r2SCAN molecular dynamics gives one impact of a neutral 50 eV Ar atom on initially bare Si(100), with buckled dimers (p(2×2)), after adding 13.5 F per nm² (incident along the normal, aimed at a point 0.1 Å from the middle of the widest gap between the top atoms, on a line that passes 1.44 Å from F 0.5 Å below the top and 0.89 Å from Si 3.5 Å below the top, slab at 0 K) (remark: the slab is thin for this impact; one trajectory, not a mean) a greatest depth of the Ar (below the host's highest atom, negative above it) of 4.65 Å. r2SCAN molecular dynamics predicts that one impact of a neutral 25 eV Ar atom on initially bare TiN(100), after adding 8.4 O per nm² (incident along the normal, aimed at a point 0.1 Å from the highest Ti atom, on a line that passes 0.10 Å from Ti at the top and 1.90 Å from O 0.2 Å above the top, slab at 0 K) (remark: one trajectory, not a mean) has a greatest depth of the Ar (below the host's highest atom, negative above it) of -1.31 Å, a closest approach of the projectile to any N atom of 3.26 Å, a closest approach of the projectile to any O atom of 2.24 Å, a closest approach of the projectile to any Ti atom of 1.53 Å, a greatest recoil energy of any of the slab's Ti atoms of 14.21 eV and a greatest recoil energy of any of the slab's N atoms of 2.62 eV.